DFT results

Q: What does r²SCAN give for a vacancy–P defect pair (V_Zn–P_Te) in sphalerite zinc telluride (remark: the host may rearrange around P_Te–v_Zn(+1); P_Te–v_Zn can rearrange into a lower defect)?
A: The (+1/−1) level relative to the valence band maximum is 0.08 eV.

Q: What does HSE06 give for a vacancy–P defect pair (V_Si–P_Si) in 4H-silicon carbide (remark: P_Si–v_Si(+1) can rearrange into a lower defect; P_Si–v_Si can rearrange into a lower defect; another spin is within 0.1 eV)?
A: The net spin moment at charge +1 is 0 μ_B.

Task: estimate the r2SCAN+U result for the (010) surface of VO2 [Pca21] (ending in O over V, O and O).
Answer: direction-averaged surface stress (tensile positive) -1.8 N/m

Q: What does r2SCAN with HSE06 band edges give for Li on Sr's site in SrSnS3 [Pnma] (remark: further charges may be stable)?
A: The (+1/−1) level relative to the valence band maximum is 0.31 eV and the (+1/−1) level's depth below the conduction band minimum is 1.30 eV.

Task: estimate the HSE06 result for substitutional Cu on the Zn site (Cu_Zn) in 10H-zinc sulphide [P63mc] (Wyckoff position 2b at (1/3, 2/3, 0.4)).
Answer: (0/−1) level relative to the valence band maximum 1.09 eV and (0/−1) level's depth below the conduction band minimum 2.30 eV
In the lab, ZnS (phase not stated) shows a defect level above the valence band of 1250 meV (for Cu, acceptor) and a defect level above the valence band of 1.3 eV (for Cu, acceptor, approximate).

Task: estimate the r²SCAN result for a (0 0 1)-oriented surface of monoclinic Gd2Re3B6 [C2/c] (half a layer of Re termination above Gd).
Answer: surface energy γ̄ (mean of top and bottom surfaces) 2.68 J/m² and mean tensile surface stress averaged over in-plane directions 1.6 N/m

Q: What does r2SCAN+rVV10 with HSE06 band edges give for substitutional Sb on the Ge site (Sb_Ge) in cubic cesium hexachlorogermanate [Fm-3m]?
A: The no. of unpaired electrons for defect charge +1 is 0.00, the no. of unpaired electrons for defect charge 0 is 1 and the no. of unpaired electrons for defect charge -1 is 0.00.

Task: estimate the r2SCAN with HSE06 band edges result for interstitial O (O_i) in ilmenite-type calcium stannate (at the defect's most favorable μ limit) (remark: further charges may be stable).
Answer: energy of defect formation with the Fermi level at the gap centre 2.54 eV

Q: What does r²SCAN give for a (10-13)-oriented surface of hexagonal TaNb2B6 [P6/mmm] (3 B termination above TaNb2)?
A: The shift of the outer B atoms toward the vacuum, relative to the slab midplane is -0.05 Å.

Q: What does r2SCAN with HSE06 band edges give for substitutional Cr on the Mg site (Cr_Mg) in trigonal Sr2MgH6 [P-3m1]?
A: The no. of unpaired electrons for defect charge +4 is 0.00, the no. of unpaired electrons for defect charge +1 is 3 and the no. of unpaired electrons for defect charge -1 is 5.

Q: What does r2SCAN with HSE06 band edges give for substitutional F on the O site (F_O) in hexagonal lithium peroxide [P-62m] (Wyckoff position 4h (1/3, 2/3, 0.19)) (remark: further charges may be stable)?
A: The (0/−1) level relative to the valence band maximum is 1.33 eV and the (0/−1) level's depth below the conduction band minimum is 2.90 eV.

Q: What does r2SCAN with HSE06 band edges give for substitutional N on the O site (N_O) in monoclinic BaBi2B4O10 [P21/c] (Wyckoff position 4e (0.13, 0.66, 0.4), at the chemical potential limit most favorable to the defect) (remark: further charges may be stable)?
A: The defect formation energy ΔHD,q (q = 0, EF = EV) is 3.45 eV and the defect formation energy ΔHD,q (q = -1, EF = EV) is 5.27 eV.

Task: estimate the r²SCAN result for a (1 1 1)-oriented surface of cubic strontium sulfide [Pm-3m] (half a layer of S termination above Sr).
Answer: direction-averaged surface stress (tensile positive) 0.5 N/m

Task: estimate the r²SCAN result for tetragonal PbTiO3 [P4mm].
Answer: minimum titanium–oxygen bond distance d_min 1.74 Å and minimum lead–oxygen bond distance d_min 2.48 Å

Q: What does r2SCAN+rVV10 give for a (0 1 0)-oriented surface of orthorhombic InAl4Sb5 [Imm2] (AlSb termination above AlSb and InSb)?
A: The shift of the outer Sb atoms toward the vacuum, relative to the slab midplane is 0.22 Å and the shift of the outer Al atoms toward the vacuum, relative to the slab midplane is -0.58 Å.

Q: What does HSE06 give for a (0 1 0)-oriented surface of triclinic TlBi2Cl7 [P-1] (Cl termination above Cl and Cl, from the bulk band edges)?
A: The electron affinity (EA) is 3.80 eV.

Task: estimate the r2SCAN+U result for the (001) surface of Ca2GaMoO6 [P21/c] (ending in Ca2O2 over 2 O, from the bulk band edges).
Answer: E_vac − E_VBM 3.16 eV

Q: What does HSE06 give for substitutional N on the S site (N_S) in rhombohedral CdAl4Sb4S [R3m]?
A: The (0/−1) level relative to the valence band maximum is 0.05 eV and the (0/−1) level's depth below the conduction band minimum is 1.29 eV.

Q: What does r²SCAN give for an Y–Ge defect pair (Y_La–Ge_La) in A-lanthana?
A: The metastable (+1/0) level relative to the valence band maximum is 3.25 eV.

Q: What does r2SCAN+rVV10 give for a (0001)-oriented surface of h-gallium telluride (Te termination above Ga)?
A: The surface energy per unit area is 0.12 J/m².

Q: What does PBE0 give for a Zr–N defect pair (Zr_Ga–N_O) in β-gallium(III) oxide [C2/m] (remark: N_O–Zr_Ga(+5) may not be converged; the host may rearrange around N_O–Zr_Ga(+5))?
A: The (+5/+2) level relative to the valence band maximum is 0.85 eV.

Task: estimate the r2SCAN with HSE06 band edges result for monoclinic SrGa2As2 [P2/m].
Answer: p-type Fermi-level pinning energy relative to the valence band maximum -1.16 eV and n-type Fermi-level limit below the conduction band edge 0.06 eV

Q: What does r²SCAN give for a (0 1 0)-oriented surface of triclinic Pr2SiO4(CN2) [P-1] (N termination above O) (remark: 4f levels left out)?
A: The occupied surface-state energy relative to the VBM is 0.16 eV and the direction-averaged surface stress (tensile positive) is 2.0 N/m.

Q: What does r2SCAN with HSE06 band edges give for Pm on Mg's site in Mg3(BO3)F3 [P63/m] (in the growth that favours it most) (remark: further charges may be stable)?
A: The energy of defect formation with the Fermi level at the gap centre is 0.92 eV.

Q: What does r²SCAN give for a (1 0 1)-oriented surface of tetragonal HfRhCu2 [I4/mmm] (half a layer of Hf termination above Cu)?
A: The surface energy per unit area is 2.33 J/m².

Q: What does r2SCAN+rVV10 give for rhombohedral SrMgSbBr [R-3m]?
A: The formation energy from the elements is -1.47 eV per atom.

Task: estimate the RPA+ on HSE06's orbitals result for Li interstitial migration in calcium fluoride (fluorite-type, singly positive) (remark: this method missed its lab check).
Answer: Em (3D) 1.23 eV

Q: What does HSE06 give for the (010) surface of ZnAs [Pbca] (ending in Zn over As, from the bulk band edges)?
A: The electron affinity (EA) is 3.97 eV.

Task: estimate the r2SCAN with HSE06 band edges result for rhombohedral MgCdO2 [R3m].
Answer: n-type Fermi-level limit below the conduction band edge -1.69 eV

Q: What does r²SCAN give for a (01-12)-oriented surface of rhombohedral Ba4TiRu3O12 [R-3m] (BaO termination above BaO2)?
A: The computed E_gap at the surface is 0.33 eV.

Task: estimate the HSE06 result for a (0 1 0)-oriented surface of monoclinic Ge4Te3Se [P2/c] (Te termination above Se, from the bulk band edges).
Answer: electron affinity (EA) 3.99 eV

Task: estimate the r2SCAN with HSE06 band edges result for interstitial H (H_i) in monoclinic InAl2P3 [Cc] (at the defect's most favorable μ limit).
Answer: energy of defect formation with the Fermi level at the gap centre 1.88 eV